Q: What does r²SCAN+rVV10 give for the reaction SiH2I2(g) → SiH2I* + I* (dissociative adsorption) at two neighbouring rebonded atoms at a step's foot (bare Si and bare Si) on otherwise hydrogen-covered silicon (001)-(2×1) surface with SB steps in the rebonded configuration (cell cross-section 4.73 nm² parallel to the surface) (remark: not checked against measurements)?
A: The adsorption energy before reaction (negative if bound) is -0.60 eV and the reaction energy relative to the separated reactants is -2.84 eV.

Q: What does PBE0-D3(BJ)/SMD//B3LYP-D4 give for the Si–N bond-breaking reaction between HF and Si(NH$_{2}$)$_{2}$(OH)-NHSiH$_{3}$ (silicon nitride in the cluster approximation) under aqueous conditions (3 added explicit waters, c(etchant) = 1 mol/L, along the associative path) (remark: this method missed its lab check; the change with temperature is unreliable; probably overstates the barrier, as another protonated group would leave first; ωB97M-V's Si-N barriers are far below those from measured etch rates)?
A: The log10 of the reaction rate per bond in 1/s from the Eyring equation at 80 °C with 1 M etchant is 5.7.

Q: What does harmonic transition-state theory on RPBE//rev-vdW-DF2 give for Pt(CH$_{3}$)$_{2}$(ads) → Pt(CH$_{3}$)(ads) + CH$_{3}$(ads) on Pt(111) (remark: no saddle, as the path falls straight to the products)?
A: The log10(k$_{1}$/s⁻¹), forward step, T = 200 °C is 6.4, the log10(k$_{1}$/s⁻¹), forward step, T = 300 °C is 7.4, the log10(k$_{1}$/s⁻¹), forward step, T = 400 °C is 8.1 and the 300 °C reverse rate constant per site at unit coverages, log10(k/s⁻¹) is 7.9.

Task: estimate the r²SCAN-D4//ωB97X-D3(BJ) result for the gas-phase dissociative ionization e⁻ + RuCl2(NH2) → RuCl(NH2) + Cl⁺ + 2 e⁻ (remark: not checked against measurements).
Answer: thermodynamic threshold energy at 0 K 16.34 eV

Task: estimate the a collision-limit estimate on r²SCAN-D4//PBE0-D3(BJ) result for the gas-phase reaction La(nPr)3 → La(nPr)2 + nPr (remark: not checked against measurements).
Answer: upper-bound log10 k(p→∞) at 200 °C, with k in s⁻¹ -6.7, upper-bound log10 k(p→∞) at 300 °C, with k in s⁻¹ -1.9 and upper-bound log10 k(p→∞) at 400 °C, with k in s⁻¹ 1.6

Q: What does DFT (PBEsol) give for the Ti_6 cluster on a 1T-HfS$_{2}$ monolayer (most favorable adsorption geometry found, cluster unreacted with the surface) (remark: the same calculation in r2SCAN+rVV10 missed its lab check; its magnetic state differs between methods)?
A: The cluster binding energy per atom vs. separated adatoms on the surface (positive = bound) is -0.14 eV, the reaction energy for cluster(N) → cluster(N−1) + isolated adatom, all adsorbed is -0.10 eV, the formation energy per atom with respect to bulk metal is 0.63 eV, the cluster binding energy per atom with respect to atoms in vacuum (> 0 if bound) is 5.19 eV, the splitting energy into 4-atom + 2-atom adsorbed clusters is 0.50 eV and the splitting energy into 3-atom + 3-atom adsorbed clusters is -0.52 eV.

Q: What does ωB97M-V//ωB97X-D3(BJ) give for the gas-phase dissociation B(tBu)Cl2 → BCl2 + tBu (remark: not checked against measurements)?
A: The BDE at 0 K is 4.19 eV.

Task: estimate the harmonic transition-state theory on rev-vdW-DF2 result for Al(CH$_{3}$O)I* dissociation to AlI* + CH$_{3}$O* on Al$_{3}$Ta(110)-Al (remark: this method missed its lab check on barriers; the surface itself rearranges; the saddle has no imaginary mode on a rigid slab).
Answer: 300 °C reverse rate constant per site at unit coverages, log10(k/s⁻¹) 11.8